Calculated properties

## rock-salt EuS, under uniaxial strain of +1.6% in the [111] direction
DFT-PBE results
mean carrier speed at the Fermi energy: 1.437 10⁵ m/s
maximum site-projected spin moment: 6.567 μ_B
ΔE vs. the undeformed cell: 1.210 meV per atom
uniaxial stress (tension positive): 1.176 GPa

## Sc2GaIn3N6 [Cm], -3% biaxial strain in the (100) plane, other dimensions held
DFT-PBEsol results
remark: doubtful
m<sub>e</sub>*: 0.60 m_0

## GeTi<sub>3</sub>O<sub>8</sub> [#160], ε<sub>biax</sub> = +1.2% in the (0001) plane
PET-OMAD-S (machine-learned potential) results
ΔE vs. the undeformed cell: 2.408 meV per atom
mean biaxial stress (tension positive): 1.392 GPa

## IrCo3 [Pm-3m]
DFT (r2SCAN) results
remark: doubtful
volume: 12 Å3/atom